GaIr4Ta2Sr2 (C2/m) was studied in PBE, where its mean distance from the Ta site to its 5 nearest neighbours equals 2.620 Å.